Q: What does PBEsol give for zinc atoms randomly occupying silicon lattice sites in orthorhombic TiSi2 (space group Fddd) (11.9 per 100 lattice sites, or 18% of the Si sites)?
A: The typical spacing from one zinc atom to the closest other zinc atom is 2.77 Å, the typical separation of Zn from its nearest Ti neighbour is 2.62 Å, the typical separation of Zn from its nearest Si neighbour is 2.57 Å, the typical spacing from one titanium atom to the closest other titanium atom is 3.13 Å, the typical separation of Ti from its nearest Si neighbour is 2.53 Å and the typical spacing from one silicon atom to the closest other silicon atom is 2.52 Å.